| Formula | Space group | Theory | Remark | Result |
|---|---|---|---|---|
| BaSr2ZnSb2O | I4mm | hybrid DFT (HSE06) | doubtful: it includes the strain energy of another functional's geometry | formation energy -1.19 eV per atom |
| Rb3AgH4 | Imm2 | PET-OMat-S (machine-learned potential) | - | volume 23.2 Å³ per atom |